Computed values

r²SCAN gives intermetallic NiRuPt6 in C2/m a magnetisation μ0M of 0.43 T and a spin polarization at EF of 11 %.
r2SCAN+U gives Ca2NiFeO6 (calcium nickel iron oxide) in C2/m a magnetisation μ0M of 0.45 T and a spin polarization at EF of 86 %.
r2SCAN+U predicts that B2 Fe1 O6 Pb1 in R-3 has a magnetisation μ0M of 0.44 T and a spin polarization at EF of -26 %.
r²SCAN predicts that intermetallic Ti2RhAl3 in P63/mmc has a magnetisation μ0M of 0.32 T and a spin polarization at EF of 24 %.
r2SCAN+rVV10 predicts that Na3CeZr2Te6 (sodium cerium zirconium telluride) in C2/m has a magnetisation μ0M of 0.094 T and a spin polarization at EF of 66 %.
r²SCAN predicts that La5Ir2Sb (lanthanum iridium antimonide) in I4/mcm has a magnetisation μ0M of 0.019 T and a spin polarization at EF of -12 %.
r²SCAN predicts that intermetallic EuZnSn in Pnma has a magnetisation μ0M of 1.10 T and a spin polarization at EF of 68 %.
r²SCAN gives full-Heusler Rh2HfIn a magnetisation μ0M of 0.081 T and a spin polarization at EF of 5 %.